formula  case  theory  result
Co-doped m-Hf0.5Zr0.5O2 (P21/c), 6.25 cat% Co, with 3.12% compensating O vacancies  fully relaxed, single Hf15Zr15Co2O62 SQS  r2SCAN+rVV10  average Bader charge per Co atom 1.36 e; average Bader charge per Hf atom 2.72 e; average Bader charge per Zr atom 2.68 e; average Bader charge per O atom -1.35 e
Co-doped m-HfO2 (P21/c), 3.12 cat% Co, with 1.56% compensating O vacancies  fully relaxed, single Hf31CoO63 SQS  r2SCAN+rVV10  average Bader charge per Co atom 1.36 e; average Bader charge per Hf atom 2.72 e; average Bader charge per O atom -1.36 e
t-ZrO2:Co (P42/nmc) with 3.12% Co on the cation sublattice and 1.56% charge-compensating V_O on the O sublattice  fully relaxed, single Zr31CoO63 SQS  r2SCAN+rVV10  average Bader charge per Co atom 1.37 e; average Bader charge per Zr atom 2.70 e; average Bader charge per O atom -1.35 e